Calculated properties

| Formula | Case | Functional | Remark | Result |
|---|---|---|---|---|
| clean GaN(10-10) surface with an adsorbed Pd_4 cluster | most stable 3D or vertical isomer | r2SCAN+rVV10 | - | shortest Pd-Pd distance within the cluster 2.49 Å; shortest distance to a surface N atom 2.15 Å; net Bader charge on the cluster 0.03 e; net Hirshfeld spin moment on the cluster 1.8 μB; adhesion energy against the free cluster frozen in this shape (positive if bound) 6.19 eV |
| bare TiN(100) | reaction [C6H3N3]H* + RuO4 → [C6H3N3]ORuO2(OH)* at a full inhibitor layer of benzotriazole (bound by benzotriazole → C6H4N3* + ½ H2; 5.0 per nm²), 1.78 nm² cell, gas at 10 Pa | transition-state theory on optB88-vdW//r2SCAN+rVV10 | not checked against measurements; from a constrained structure, not a true saddle; the adsorbed precursor is ionized, so this holds only at about one per cell; the true top may be higher; with estimated vibrations | Arrhenius activation energy of the reaction from the adsorbed state (250 °C) 0.66 eV; log10 of the rate constant of the reaction from the adsorbed state in s⁻¹ (250 °C) 4.4 |